formula; case; functional; remark; Bader charge of K (at rest) [e]; Bader volume of K (at rest) [Å³]; magnetic moment of K (at rest) [μB]; distance from K to its nearest atom (at rest) [Å]
an extra K atom in amorphous Cu50Ta50; relaxed from the largest voids, mean over sites; DFT (r2SCAN); a learned potential made the glass; 0.57; 14.1; 0; 2.61